PBE0-D3(BJ)/SMD//B3LYP-D4 gives the aqueous cleavage of the Si-O bond of Si(CF3)(OH)2-OSiH3 (a cluster model of a low-k film or a silane's monolayer) by water (in neat water with 3 additional explicit waters, associative route) (remark: this method missed its lab check; in ωB97M-V/SMD it lies below a neighboring minimum, so is no barrier from that side) a TS2 free energy referenced to the free reactants (H-transfer step, T = 25 °C) of 33.8 kJ mol⁻¹ and a ΔG‡ for H transfer via TS3 measured from the separated reactants at 25 °C of 36.7 kJ mol⁻¹.

RPBE-D3//r2SCAN+rVV10 gives hydroxylated bixbyite In2O3(111) (3.4 bridging OH per nm²) with adsorbed Si2Cl6 (molecularly adsorbed at 0.56 per nm²) (remark: not checked against measurements; at best metastable, as a reacted form is lower in r2SCAN+rVV10; a bond of the surface opens) an adsorption energy (negative if bound) of -1.44 eV.

LAK on r2SCAN geometries gives a Zn atom (bonded to 3 O; to 4 O without the defect; 3.69 Å from the defect) at an O vacancy holding one H (charge -1; as H on metal; the missing O was bonded to 2 Ga and 1 Zn; nearest metals Zn at 1.8 Å, Ga at 1.8 Å, Ga at 2.4 Å, Ga at 3.0 Å and Ga at 3.2 Å) in Ga-Zn-O in the amorphous phase (Ga:Zn at. ratio 2:1) (remark: such values missed their lab check; a learned potential made the glass; it may ionize in a larger cell; metals trap two of the electrons) a ⁶⁷Zn quadrupole coupling constant (C_Q) of 37.1 MHz.

DD-r2SCAN predicts that substitutional carbon on the oxygen site (C_O) in ordered Hf0.5Zr0.5O2 in Pc (O site, 2 Hf + 2 Zr neighbours at a mean 2.19 Å, net moment 0 μB at charge +4 and 1 μB at charge +3, metastable form at charge +4) (remark: it has rearranged away from the named sites; the host also self-traps holes; such values missed their lab check) has an Eem^vert (h⁺ capture, initial q = +3) of 1.24 eV and a vertical photoionization energy for hole emission from charge state +4 of 4.29 eV.

r2SCAN+rVV10//rev-vdW-DF2 predicts that H2 adsorbed on the (211) face of iridium with an existing adlayer of 2.2 EtCp/nm² (slab cell with a surface area of 1.82 nm²) (remark: the same calculation in rev-vdW-DF2 missed its lab check on clean surfaces) has an adsorption energy E_ads (negative = bound) of -0.06 eV.

r2SCAN meta-GGA gives an O atom (bonded to 3 In; 3.91 Å from the defect) at interstitial H (charge -1; as a hydroxyl; nearest metals In at 2.7 Å, In at 2.7 Å, In at 2.9 Å, In at 3.3 Å and In at 3.3 Å) in In-Zn-O in the amorphous phase (In:Zn at. ratio 5:1) (remark: not checked against measurements; a learned potential made the glass; metals trap two of the electrons, and in HSE06 such forms are almost never as stable as charge +1; includes a lasting rearrangement of the glass; without the cell's charged background, about 0.2 eV higher per unit of positive charge; with the core hole its sign may differ) an initial-state ΔBE(O 1s) vs. the O mean in the defect-free film of -0.17 eV and a defect-induced initial-state shift in the O 1s binding energy of the same atom of -0.21 eV.

DD-PBE0 on HSE06 geometries gives a vacancy of Ge next to interstitial F in diamond-cubic Ge in Fd-3m (at the measured lattice, charge 0, spin 1/2, about Cs symmetry, nucleus: Ge with 3 Ge at 2.43 to 2.46 Å and 1 F at 2.80 Å, with the most spin) (remark: sensitive to the k-mesh) a Voronoi spin population of the atom of 0.418 electrons.

r2SCAN+rVV10 predicts that the reaction O-H* + SiH3(NiPr2) → O-SiH3* + HNiPr2 (first ligand exchange) on β-Ga2O3(010) slab hydroxylated with 5.8 terminal and 5.8 bridging OH per nm² (A_cell = 1.37 nm²) (remark: other bonds change too) has a theoretical thin-slab band gap with surface states for the product surface after any gaseous product has desorbed of 3.40 eV.

RPBE-D3//r2SCAN+rVV10 gives HNMe2 adsorbed on GaN(10-10), with one OH on each top Ga and one H on each top N (molecularly adsorbed at 1.01 per nm²) (remark: not checked against measurements) an adsorption energy (negative if bound) of -0.65 eV.

HSE06 on r2SCAN geometries gives an O atom (bonded to 1 In and 2 Zn; 3.85 Å from the defect) at an O vacancy holding one H (charge +1; as H on metal; the missing O was bonded to 1 In and 2 Zn; nearest metals Zn at 1.7 Å, Zn at 1.9 Å, In at 2.2 Å, Zn at 3.3 Å and Zn at 3.5 Å) in In-Zn-O in the amorphous phase (In:Zn at. ratio 1:1) (remark: such values missed their lab check; a learned potential made the glass) a ¹⁷O quadrupolar coupling constant C_Q of 5.46 MHz.

ωB97M-V/C-PCM//B3LYP-D4 gives acidic Si–O hydrolysis (cluster: Si(OSiH3)F2-OSiH3, model for: SiO2, etchant: aq. H3O⁺) (2 additional explicit water molecules, 1 M etchant, associative mechanism) (remark: this method missed its lab check; a lower path may exist; probably too high, as the hydronium must stay beside the bond) an activation free energy at 25 °C (largest rise from the reactants or any earlier minimum) of 90.3 kJ mol⁻¹ and a lg(k/s⁻¹) per bond from Eyring theory at 25 °C and c(etchant) = 1 mol/L of -3.0.

r2SCAN meta-GGA gives an O atom (bonded to 1 In and 3 Zn; 2.68 Å from the defect) at interstitial H (charge -1; as a hydroxyl; nearest metals Zn at 2.5 Å, Zn at 2.6 Å, Zn at 2.6 Å, In at 2.7 Å and In at 2.7 Å) in In-Zn-O in the amorphous phase (In:Zn at. ratio 1:2) (remark: not checked against measurements; a learned potential made the glass; it may ionize in a larger cell; metals trap two of the electrons, and in HSE06 such forms are almost never as stable as charge +1; includes a lasting rearrangement of the glass; without the cell's charged background, about 0.2 eV higher per unit of positive charge; with the core hole its sign may differ) an initial-state ΔBE(O 1s) vs. the O mean in the defect-free film of 0.51 eV and a defect-induced initial-state shift in the O 1s binding energy of the same atom of 0.01 eV.

LAK + Landauer transport predicts that Sn substituting for Ni at the Σ3 (111)[1-10] symmetric tilt grain boundary in CsCl-type NiAl (3.52 solute atoms per nm²) (remark: the same calculation in r2SCAN missed its lab check on pure metals' clean boundaries; may not be converged) has an impurity-induced excess boundary resistance (resistance × area) of 0.428 fΩ m², an area-specific resistance of 1.15 fΩ m², a mean electron reflectance of 55.3 % and a Landauer G/A of 0.4826 ×10¹⁵ S/m².

r2SCAN+rVV10 gives anatase TiO2 with 2 Ti replaced by W and 1 Ti vacancy per 16 f.u. (most stable of the configurations tested, unstressed, C2 space group) (remark: not checked against measurements) an ECoN(W) of 5.1, a max. W displacement from ideal site of 0.23 Å and a max. O displacement from ideal site of 0.35 Å.

r2SCAN molecular dynamics gives a recoiling W atom in WSe2 (2H polytype, bonded to 6 Se, 150-atom cell at 0 K, at r2SCAN+rVV10's lattice, kicked about 3° off [-1010], 38° from pointing at a bonded neighbour, on a line that passes 1.6 Å from the W atom 2.9 Å ahead) a peak displacement of the struck atom (35.7 eV recoil) of 3.64 Å, a peak displacement of the struck atom (39.1 eV recoil) of 3.98 Å and a peak displacement of the struck atom (42.8 eV recoil) of 4.18 Å.

rev-vdW-DF2 predicts that the band of the Hf-O stretch of OH bonded to Hf (one mode per cell) at the reacting site after the step O-H* + O-Hf(OH)3* → (O)2Hf(OH)2* + H2O (earlier: HfCl4 binds at O-H and loses Cl as HCl, then H2O replaces the grafted group's Cl with OH, releasing HCl (three times)) on (-111) facet of monoclinic HfO2 hydroxylated to 2.3 terminal and 2.3 bridging OH sites per nm² (1.3 nm² per periodic cell) (remark: the product may have lower forms) has a mean bond distance of the stretching bonds of 1.944 Å.

r2SCAN+rVV10 predicts that MeOH adsorbed on bare diamond(100), with symmetric dimers (2×1) (molecularly adsorbed at 0.99 per nm²) (remark: a lower magnetic state wasn't used; at best metastable, as a reacted form is lower in r2SCAN+rVV10) has a net atoms-in-molecules (Bader) charge on the adsorbate of 0.01 e and a shift in the local vacuum level above the surface upon adsorption of -0.43 eV.

PBEsol on HSE06 geometries gives a nitrogen substitutional paired with a sulfur substitutional (N_Si–S_Si) in diamond cubic Si (q = 0, S = 1/2, approximately C_3v symmetry) (remark: the cell is far too small for this state; sensitive to the k-mesh) a net spin magnetization summed over all N sites of 0.02 electrons, a net spin magnetization summed over all S sites of 0.03 electrons and a net spin magnetization summed over all Si sites of 0.95 electrons.

harmonic transition-state theory on optB88-vdW//rev-vdW-DF2 gives the reaction SiH2Cl2* → SiH2Cl* + Cl* on Si-terminated NiSi2(111) precovered with 1.7 PF3 per nm² (1.15 nm² cell) (remark: the same calculation in rev-vdW-DF2 missed its lab check on clean surfaces' barriers; an adsorbed state may be short-lived; only an estimate, as no saddle converged) a decadic logarithm of the forward rate coefficient in s⁻¹ at 200 °C of 7.0, a decadic logarithm of the forward rate coefficient in s⁻¹ at 300 °C of 7.9, a decadic logarithm of the forward rate coefficient in s⁻¹ at 400 °C of 8.5 and a log10 of the reverse rate constant in s⁻¹ at 300 °C, per site at unit coverages of -0.9.

PBE0-D3(BJ) on r2SCAN+rVV10 geometries predicts that the reaction C-C + HBr → C-Br + H-C of one molecule with one C-C bond in hydrogenated amorphous carbon (a-C:H) with 36% H (modelled as C96H54) (at one 1.55 Å bond picked for a low product, with the attacked C bonded to 1 H and 2 C, and the leaving C to 1 H and 3 C at angles of 103°, 114° and 117° to the bond) (remark: the same calculation in r2SCAN+rVV10 missed its lab check on reaction energies; the glass is a bond-switching model; the molecule splits at another bond first) has an E(product) − E(empty glass) − E(free molecule) of -0.06 eV.

optB88-vdW//rev-vdW-DF2 predicts that SiH3SiH2 adsorbed on Rh(211) precovered with 3.7 Si per nm² (1.07 nm² cell) (remark: the same calculation in rev-vdW-DF2 missed its lab check on clean surfaces; a bond is so stretched that an adsorbate may be little more than its pieces; a pose with a barely broken bond is lower; an adsorbed state may be short-lived; the clean surface was searched harder than the layer) has a ΔΔE_ads vs. clean surface (positive = weaker binding) of 0.18 eV.

r2SCAN+rVV10//rev-vdW-DF2 predicts that SiBr3I* on Si-terminated HfSi(210) (cell axes b < c < a) (remark: the same calculation in rev-vdW-DF2 missed its lab check on binding energies; an adsorbate has partly split; a pose with a barely broken bond is lower; some starts fell apart, so it may be short-lived) has a ΔG of adsorption at 200 °C and a pressure of 10 Pa, harmonic adsorbate model of -1.11 eV, a ΔG of adsorption at 300 °C and a pressure of 10 Pa, harmonic adsorbate model of -0.87 eV and a ΔG of adsorption at 400 °C and a pressure of 10 Pa, harmonic adsorbate model of -0.63 eV.

r2SCAN meta-GGA gives an O atom (bonded to 3 Ga; 3.12 Å from the defect) at an O vacancy (charge 0; the missing O was bonded to 3 Ga and 1 Zn; nearest metals Ga at 1.4 Å, Ga at 1.8 Å, Zn at 2.6 Å, Ga at 2.8 Å and Ga at 3.5 Å) in Ga-Zn-O in the amorphous phase (Ga:Zn at. ratio 5:1) (remark: such values missed their lab check; a learned potential made the glass; includes a lasting rearrangement of the glass) a ¹⁷O quadrupolar coupling constant C_Q of 4.86 MHz and an EFG asymmetry parameter η of 0.35.

r2SCAN+rVV10 predicts that the removal of one surface atom as Zr(g) on initially bare ZrN(100), after adsorbing 7.2 S per nm² (0.84 nm² cell) (remark: not checked against measurements; a rebuilt layer, which a real surface needn't reach; an upper bound; the slab may be too thin) has an energy cost of removal at the easiest site found, with any ligands abstracted from the surface of 10.58 eV.

RPBE//rev-vdW-DF2 gives the reaction Ni(EtCp)* → Ni(cyclo[C(CHCH3)CHCHCHCH])* + H* on Ni/Si-terminated NiSi(010) (axes b < a < c) (remark: this method puts whole depositions too far uphill; a bond is so stretched that an adsorbate may be little more than its pieces) a ΔE of reaction with adsorbates at infinite separation of -0.08 eV.

HSE06 hybrid DFT gives hydrogen in an interstitial position paired with hydrogen in an interstitial position (H_i–H_i) in zircon (ZrSiO4) (charge -1, spin 1/2, about C1 symmetry, nucleus: H with 1 H at 0.74 Å and 1 Zr at 2.29 Å, part of the defect, 2.74 Å from the atom with the most spin) (remark: this charge is never the stable one) a ¹H principal hyperfine coupling constant (smallest in magnitude) of 11.7 MHz, an intermediate-magnitude principal value of the ¹H hyperfine tensor of 20.3 MHz and a largest-magnitude eigenvalue of A(¹H) of 25.2 MHz.

r2SCAN+rVV10//rev-vdW-DF2 gives the reaction Cu(acac)2(g) + 2 Al(CH3)3(g) → Cu(s) + 2 Al(acac)(CH3)2(g) + 2 CH3(g) (acac: acetylacetonate) (remark: this method missed its lab check, putting depositions too far uphill) a ΔE_rxn (electronic) of -2.00 eV, a reaction Gibbs energy at 200 °C with all gaseous species at partial pressures of 1 bar of -2.58 eV, a reaction Gibbs energy at 300 °C with all gaseous species at partial pressures of 1 bar of -2.68 eV and a reaction Gibbs energy at 400 °C with all gaseous species at partial pressures of 1 bar of -2.78 eV.

r2SCAN ΔSCF gives an O atom (neighbours Ga at 1.88 Å (which has 4 O), In at 2.09 Å (6 O), In at 2.28 Å (5 O)) in amorphous phase of In-Ga-Zn-O with 3:2:1 cation stoichiometry (pristine structure from quench run 5) (remark: not checked against measurements; a learned potential made the glass) an O 1s BE shift vs. mean O BE of the defect-free film of -0.09 eV.

r2SCAN meta-GGA gives O trapped at a vacancy of V in VC in Fm-3m (O next to 5 V, host C displaced off the lattice sites, including the vacancy's formation, O taken from O2 gas, removed V referred to the pure element) (remark: not checked against measurements; run without spin, though r2SCAN would give the crystal moments) a dissolution energy neglecting zero-point vibrations of 1.06 eV and a solution energy E_sol including zero-point energy of 1.08 eV.

r2SCAN on r2SCAN+rVV10 geometries predicts that a C atom (in C2H6Ga; bonded to 3 H and Ga; one of 2 alike) of the adsorbed product of the step GaMe3 → GaMe2* + Me* on clean TiN(100) slab (coverage 0.86 × 10¹⁴ cm⁻²) (remark: the program warned about the relaxation's electronic state; the product may have lower forms) has a net Bader charge of the carbon atom in the ground state of -0.48 e, a C Bader charge (core-hole state, incl. hole charge) of -1.21 e, an adsorbate's uptake of Bader electrons in response to core ionisation (overstates the charge transfer) of 0.60 and an initial-state C 1s CLS range over like atoms (max − min) of 0.07 eV.

TASK gives an O vacancy with added N near the interface of Al2O3 on In0.5Ga0.5As(110) (0.3 Å into the amorphous Al2O3 from interface 1, the upper (110) face of In0.5Ga0.5As against Al2O3) (remark: one site in one model; shallow levels aren't counted; includes a wider rearrangement of the stack) a stable charge state across the In0.5Ga0.5As band gap of 0.00 e.

HSE06 ΔSCF on r2SCAN+rVV10 geometries predicts that a surface Ti atom (bonded to 5 O, and to O of the adsorbate; 0.8 Å below the adsorbate-free surface's top heavy atom) beside intact adsorbed CoCp(CO)2 on bare anatase TiO2(101) (coverage 0.86 per nm²) (remark: its lab check passed, but had no case like this; its calibration, in a metal, may not carry over; less sure, as electrons probably drifted into a level that the hole pulls down; less sure for a transition metal in a compound) has a Ti 2p3/2 core ionization energy (relative to the vacuum level of the surface with no adsorbate, calibrated using one experimental peak) of 463.44 eV.